First-principles data

Formula	Space group	Case	Method	Remark	Result
SrY2S4	Cmcm	electrons	HSE06 with spin–orbit coupling	-	Seebeck coefficient (1e+18 cm⁻³ doping, 900 K) -580 μV K⁻¹; Seebeck coefficient (1e+19 cm⁻³ doping, 900 K) -382 μV K⁻¹; Seebeck coefficient (1e+20 cm⁻³ doping, 900 K) -194 μV K⁻¹; Seebeck coefficient (1e+21 cm⁻³ doping, 900 K) -55 μV K⁻¹
Sr2BaO3	#71	-	DFT-r2SCAN	-	r.m.s. amplitude of vibration of oxygen parallel to the a axis at 298 K 0.099 Å; r.m.s. amplitude of vibration of oxygen parallel to the b axis at 298 K 0.100 Å; square root of the c-axis mean-square displacement (MSD) of O at 298 K 0.097 Å
LaCsS2	#166	-	r2SCAN and r2SCAN+rVV10	-	total (electronic + ionic) dielectric constant 11.9
sulvanite NbCu3Te4	-	-	HSE06 with spin–orbit coupling	-	Seebeck coefficient α at 900 K without doping 340 μV K⁻¹
NdZn3	Pnma	-	DFT-r2SCAN	-	dimensionless electron–phonon coupling (EPC) strength λ 0.67; partial λ of the lowest three phonon branches relative to λ_tot 19 %; superconducting transition temperature neglecting 4f magnetic moments 2.5 K; Tc (anisotropic gap, no 4f moments) 2.5 K; McMillan superconducting critical temperature in the absence of 4f moments 2.7 K; Allen-Dynes superconducting critical temperature in the absence of 4f moments 2.8 K
MnCoO3	#148	-	r2SCAN+U	-	mean phonon frequency ⟨ω⟩ for Co atoms 212 cm⁻¹; mean phonon frequency ⟨ω⟩ for Mn atoms 343 cm⁻¹; mean phonon frequency ⟨ω⟩ for O atoms 478 cm⁻¹
MoHoO4Cl	#12	evaluated at temperature T = 300 K	DFT-r2SCAN	-	50% thermal conductivity accumulation frequency at 100 nm grain size 53 cm⁻¹; 90% thermal conductivity accumulation frequency at 100 nm grain size 237 cm⁻¹
NiZrSi	#62	-	r2SCAN with spin–orbit coupling	The undoped crystal's own electrons and holes change the coefficient by 10 μV/K or more up to 10²¹ per cm³ at 300 K, up to 10²¹ at 600 K and up to 10²¹ at 900 K, and the second set's often at heavier doping and lower temperature too. Those values, of which some even have their sign reversed, hang on the overlap, and on giving electrons and holes the same relaxation time. HSE06 gives these bands no gap	intrinsic Scc(300 K) -80 μV K⁻¹; intrinsic Scc(600 K) -109 μV K⁻¹; intrinsic Scc(900 K) -109 μV K⁻¹
TiAl3-type InPd3	-	-	DFT-r2SCAN	-	Drude plasma frequency 5.9 eV; vF,rms 0.79 ×10⁶ m/s; Allen–Dynes logarithmically averaged phonon energy 13 meV; coupling-weighted RMS phonon energy 15 meV; electron-phonon coupling constant λ times mean square phonon energy 31 meV²; phonon energy ħω where cumulative λ(ω) reaches λ/2 14 meV
K3FeO2	P41212	-	DFT-r2SCAN	without LO-TO splitting	highest-frequency Γ mode without LO–TO splitting 707 cm⁻¹
YMnTe3	P21/m	at 300 K	r2SCAN+rVV10	-	median mean free path of heat-carrying phonons 18 nm; κ-weighted median phonon speed 1.8 km s⁻¹; thermal-conductivity-weighted median phonon lifetime 9.7 ps
AgBa2NaO4	#123	evaluated at temperature T = 300 K	DFT-r2SCAN	-	κ_lat 4.4 W/(m·K); isotopically pure κph 4.5 W/(m·K); lattice thermal conductivity κL for 100 nm grains 3.4 W/(m·K); phonon thermal diffusivity Dph 2.1 mm²/s; CV/V 2.15 MJ/(m³ K); heat-capacity-weighted relative anharmonic linewidth (% of phonon frequency) 2.7
HfMnSb2O8	#65	-	r2SCAN+U	-	constant-volume specific heat capacity at 298 K 0.371 J/g·K
Y3CrS6	Pnnm	at 600 K	DFT-r2SCAN	-	phonon thermal conductivity along the a axis 0.97 W/(m·K); LTC along the b-axis 1.2 W/(m·K); c-axis lattice thermal conductivity 2.7 W/(m·K)
RhPtCa2O6	#12	evaluated at temperature T = 600 K	DFT-r2SCAN	-	force from third-order IFCs as % of that from second-order IFCs at classical thermal displacements 20; percentage of the inverse lifetime of heat-carrying phonons due to four-phonon collisions 7; wave-like tunneling share of κL in percent 5
Ir2Bi4O11	#2	-	DFT-r2SCAN	-	root-mean-square displacement of Bi along one axis at 298 K 0.080 Å; root-mean-square displacement of Ir along one axis at 298 K 0.058 Å; root-mean-square displacement of O along one axis at 298 K 0.091 Å